Simulation summary

| crystal | symmetry | functional | remark | energy per atom referenced to the P21/m-ordered phase with 0% unlike pairs [meV atom⁻¹] |
|---|---|---|---|---|
| CdHgCl2Br2 | Pm | HSEsol | doubtful: it includes the strain energy of another functional's geometry | 0.410 |